Simulation summary

r2SCAN+SOC predicts that Y5PtS4 (I4/mmm) has a calculated band gap of 0.00 eV.

r²SCAN predicts that the (100) facet of V5Si (Cmmm) (6.1 Å thick film) has a work function of 4.92 eV.

HSE gives a Si_N center (next to 2 Ga and 4 Sc) in Sc3GaN4 (Cmmm) (12.5% Si substitution) a calculated widest gap near the Fermi level of 0.754 eV and a calculated gap between filled and empty levels of 0.000 eV.

rVV10 predicts that a Ga_Ge center in Li2BaGeO4 (I-42m) (25% Ga substitution) has a net spin moment of the cell of 0.999 μB and a largest spin moment on one atom of 0.150 μB.